Ba$_{3}$AuAg$_{3}$, (100) slab, about 11 Å thick, orientation given in the ordered crystal's axes, with copper in place of the outermost silver
functional: HISS+SOC
electron work function: 2.46 eV

Mo3IrPt2 (space group P2/m), (100) surface, 9.7 Å film
functional: r2SCAN+D3(BJ)
electron work function: 5.09 eV

Pd$_{3}$Ag$_{2}$Sn(001) slab (space group P2/m), 20.8 Å thin film
functional: HSE
electron work function: 4.68 eV

Fe$_{2}$Co$_{3}$, (0001) slab, film thickness ~8 Å, {111}-oriented with respect to the parent cubic axes, Mn in place of the outermost Co
functional: optB88-vdW
electron work function: 3.31 eV

Na$_{3}$Bi(0001) slab (space group P-3c1), 14.4 Å thin film
functional: vdW-DF2
electron work function: 3.18 eV

Ru$_{2}$Co(0001) slab (space group P-3m1), 12.6 Å thin film
functional: HISS
remark: doubtful
electron work function: 4.59 eV

Zr2NbPd (space group P4/mmm), (110) surface, 4.7 Å film
functional: r²SCAN
electron work function: 3.77 eV

alpha-MoB(100) slab, 4.7 Å thin film
functional: r²SCAN
electron work function: 4.22 eV